Computed values

Formula  Symmetry  Method  Result
Bi1 Ge1 O6 Ti1  P-31c  DFT (r2SCAN)  worst-axis resistivity scaling figure of merit ρ_0 × λ 39.4 ×10⁻¹⁶ Ω m²
BaAgSe2  P4/nmm  r²SCAN+rVV10  E_form -1.2 eV/atom
Ge1 La6 P2 Te3  C2/m  r²SCAN+rVV10  real part of the dielectric function at 633 nm 6.4; imaginary part of the dielectric function at 633 nm 3.9
Cm2Tl3Pb3  Pmmm  DFT (r2SCAN)  E_form -0.3 eV/atom
Pd1 Se4 Te1  C2/m  r²SCAN+rVV10  Pd 4d orbital occupancy per atom 9.0; barycentre of the filled part of the Pd 4d band referenced to the Fermi energy -2.95 eV; Te 5s orbital occupancy per atom 2.0; barycentre of the filled part of the Te 5s band referenced to the Fermi energy -10.90 eV; Te 5p orbital occupancy per atom 3.7; barycentre of the filled part of the Te 5p band referenced to the Fermi energy -3.17 eV
BaLaZn4  Imm2  DFT (r2SCAN)  wavelength at the reflectance minimum 660 nm; reflectivity at the dip 60 %
Np1 S4 Tl5  C2/m  r²SCAN+rVV10  E_form -0.8 eV/atom
Al5 Ir1 Sc1  P4/mmm  DFT (r2SCAN)  real part of the dielectric function at 633 nm 2.3; imaginary part of the dielectric function at 633 nm 21
Ba2GdInSe5  Cmc21  r²SCAN+rVV10  K_0 40 GPa
Au1 Br12 La7  P-1  r²SCAN+rVV10  Br 4p orbital occupancy per atom 5.3; mean energy of the filled bromine 4p states measured from the valence band edge -4.91 eV
ordered SrMg2.5Zn2.5  Pmmm  DFT (r2SCAN)  real part of the dielectric function at 633 nm -16; imaginary part of the dielectric function at 633 nm 20
As3 La8 Se1 Te4  R-3m  r²SCAN+rVV10  V/N 31 A^3/atom
N6 Sr7 Ti1  Pbcn  DFT (r2SCAN)  principal component of the electric field gradient at the titanium site 2.06 ×10²¹ V/m²; Ti quadrupolar asymmetry parameter η_Q 0.14; Ti quadrupolar coupling constant C_Q (absolute value) 12.3 MHz; highest-frequency Ti NQR line 2.63 MHz
CsCePdS3  P21/m  r²SCAN+rVV10  Ce 5d PDOS at E_F (states/eV/Ce atom) 0.037; Ce 4f PDOS at E_F (states/eV/Ce atom) 0.33; Pd 4d PDOS at E_F (states/eV/Pd atom) 0.47; S 3p PDOS at E_F (states/eV/S atom) 0.15
Na4Y3MoO8  R-3m  r²SCAN+U  Weiss temperature -13 K
C20H20Cl2N4PtS4  P-1  r²SCAN+rVV10  N 2p orbital occupancy per atom 3.2; mean energy of the filled nitrogen 2p states measured from the valence band edge -7.06 eV; H 1s orbital occupancy per atom 0.6; mean energy of the filled hydrogen 1s states measured from the valence band edge -6.72 eV; Pt 5d orbital occupancy per atom 8.8; mean energy of the filled platinum 5d states measured from the valence band edge -2.32 eV